monoclinic Zr₃V₉Ge₁₀ (#8) by PBE -> largest single-site spin moment (m_max) 0.700 μB
rhombohedral ordered Ge₀.₇₅Sn₀.₂₅ (#160) by LAK (remark: doubtful: it includes the strain energy of another functional's geometry) -> ΔEf 0.10 eV atom⁻¹